Computed values

We ran HISS on the Sn-H pair (Sn_Zn–H_i) in ZnO (zinc oxide) (net spin 0 μB at charge +3 and 1 μB at charge +2, in a metastable form at charge +3) (remark: one charge is never the lowest (negative U); the pair isn't bound at some charges; one vibration describes it poorly; from an extrapolated curve; such values missed their lab check) and found that its electron–phonon coupling strength (Huang–Rhys factor) in charge state +2, from the geometry of charge state +3 is 23.
We ran DFT-r2SCAN on Cr on La's site in hexagonal La2O3 (space group P-3m1) (net spin 5 μB at charge -2 and 4 μB at charge -3) (remark: one charge is never the lowest (negative U); the spin is unsure; it has rearranged away from the named sites; one vibration describes it poorly; such values missed their lab check) and found that its electron–phonon coupling strength (Huang–Rhys factor) in charge state -2, from the geometry of charge state -3 is 47, its effective phonon frequency ħΩ for charge state -2 in the -2/-3 configuration coordinate diagram is 15 meV and its effective phonon frequency ħΩ for charge state -3 in the -2/-3 configuration coordinate diagram is 15 meV.
We ran DFT-r2SCAN on a vacancy on the Hf sublattice (V_Hf) in ordered Hf0.5Zr0.5O2 (space group Pc) (net spin 0 μB at charge 0 and 1 μB at charge -1) (remark: the same atoms are lower as another defect; a lower electronic state was found; one vibration describes it poorly; such values missed their lab check) and found that its electron–phonon coupling strength (Huang–Rhys factor) in charge state 0, from the geometry of charge state -1 is 18, its effective phonon frequency ħΩ for charge state 0 in the 0/-1 configuration coordinate diagram is 75 meV, its electron–phonon coupling strength (Huang–Rhys factor) in charge state -1, from the geometry of charge state 0 is 110 and its effective phonon frequency ħΩ for charge state -1 in the 0/-1 configuration coordinate diagram is 32 meV.
We ran DFT-HSE06 on an As atom occupying an O lattice site (As_O) in cubic indium oxide (net spin 0 μB at charge +3 and 1 μB at charge +2, in a metastable form at charge +3) (remark: it has rearranged away from the named sites; a lower electronic state was found; one charge is never the lowest (negative U); one vibration describes it poorly; from an extrapolated curve; such values missed their lab check) and found that its electron–phonon coupling strength (Huang–Rhys factor) in charge state +2, from the geometry of charge state +3 is 48.
When Sb on Zn's site in ZnTe (space group F-43m) (net spin 0 μB at charge +1 and 1 μB at charge 0) is calculated with DFT-r2SCAN (remark: one vibration describes it poorly; such values missed their lab check), the electron–phonon coupling strength (Huang–Rhys factor) in charge state +1, from the geometry of charge state 0 is 69, the effective phonon frequency ħΩ for charge state +1 in the +1/0 configuration coordinate diagram is 9 meV, the electron–phonon coupling strength (Huang–Rhys factor) in charge state 0, from the geometry of charge state +1 is 110, the effective phonon frequency ħΩ for charge state 0 in the +1/0 configuration coordinate diagram is 6 meV and the full width at half maximum of the emission band at 0 K for hole capture at charge 0 is 0.09 eV.
We ran DFT-r2SCAN on a H interstitial (H_i) in zinc blende ZnS (space group F-43m) (net spin 0 μB at charge +1 and 1 μB at charge 0) (remark: a lower electronic state was found; one charge is never the lowest (negative U); one vibration describes it poorly; such values missed their lab check) and found that its electron–phonon coupling strength (Huang–Rhys factor) in charge state +1, from the geometry of charge state 0 is 100, its effective phonon frequency ħΩ for charge state +1 in the +1/0 configuration coordinate diagram is 26 meV and its effective phonon frequency ħΩ for charge state 0 in the +1/0 configuration coordinate diagram is 26 meV.
When the P-P pair (P_Si–P_Si) in quartz (silica) (space group P3_221) (net spin 0 μB at charge +2 and 1 μB at charge +1) is calculated with HISS (remark: one charge is never the lowest (negative U); the pair isn't bound at some charges; one vibration describes it poorly; such values missed their lab check), the electron–phonon coupling strength (Huang–Rhys factor) in charge state +2, from the geometry of charge state +1 is 100, the effective phonon frequency ħΩ for charge state +2 in the +2/+1 configuration coordinate diagram is 38 meV, the effective phonon frequency ħΩ for charge state +1 in the +2/+1 configuration coordinate diagram is 36 meV and the full width at half maximum of the emission band at 0 K for hole capture at charge +1 is 0.81 eV.
We ran DFT-r2SCAN on the P-H pair (P_C–H_i) in 4H-silicon carbide (on the hexagonal site of C, net spin 0 μB at charge +2 and 1 μB at charge +1, in a metastable form at charge +2) (remark: one charge is never the lowest (negative U); the pair isn't bound at some charges; one vibration describes it poorly; from an extrapolated curve; such values missed their lab check) and found that its electron–phonon coupling strength (Huang–Rhys factor) in charge state +1, from the geometry of charge state +2 is 21.